Calculated properties

[r2SCAN+rVV10] one adsorbed iridium atom at a step with a triangular microfacet (B type) on the (0001) surface of magnesium (remark: this method missed its lab check on metal adatoms; one such structure, met by chance): adsorption energy from the free atom, once it has entered or rearranged the surface = -7.938 eV
[PBEsol] a single W adatom on Cu(100) with W in a quarter of its top layer (remark: the same calculation in r2SCAN+rVV10 missed its lab check on metal adatoms; a lower site may have been missed; probably depends on the cell's size; the added element's arrangement is assumed; one such structure, met by chance): adsorption energy from the free atom, once it has entered or rearranged the surface = -9.003 eV